Simulation summary

transition-state theory on ωB97M-V//r²SCAN+rVV10 predicts that the reaction O-H* + Ru(EtCp)2 → O-Ru(EtCp)* + EtCpH (Ru(EtCp)2 = bis(ethylcyclopentadienyl)ruthenium) at a full inhibitor layer of octylphosphonic acid (bound by OctPO3H2 + OH* → PC8H18O3* + H2O; 0.7 per nm²) on SiOCH, modeled as methylated amorphous SiO2 with 2.8 Si-CH3 and 1.4 OH per nm² (A = 1.45 nm², P = 10 Pa) (remark: not checked against measurements; one patch of a glass that a learned potential made; the slab may have a lower form; with estimated vibrations) has a log10 of the net turnover frequency in s⁻¹ at 150 °C, neglecting competing reactions of -23.0, a log10 of the net turnover frequency in s⁻¹ at 250 °C, neglecting competing reactions of -18.1 and a log10 of the net turnover frequency in s⁻¹ at 350 °C, neglecting competing reactions of -15.2.